DFT results

crystal & case & method & remark & result \\
\hline
diamond (space group Fd-3m) doped with 0.781 at.% substitutional silicon on carbon sites (1.4×10²¹ atoms/cm³) & periodic array of neutral dopants, at the undoped r2SCAN lattice, no spin-orbit coupling & DFT-r2SCAN & not checked against measurements & rms electron–impurity matrix element times supercell volume at momentum transfer 0.88 Å⁻¹, 0.00 eV from the band edge 23 eV Å³ \\
clean CoSi2(111) surface with Si–Co–Si trilayer termination & C atom (bonded to H and 2 C; one of 4 alike) of intact adsorbed ZrCp(NMe2)3, coverage 0.91 per nm² & r2SCAN ΔSCF on r2SCAN+rVV10 geometries & its lab check passed, but had no case like this; partly dissociated, with a bond stretched by over 18%; the hole is probably overscreened in this small cell; a charge-transfer final state, so the main line may lie higher & EB(C 1s) (EF = 0, calibrated to one experimental line) 283.86 eV \\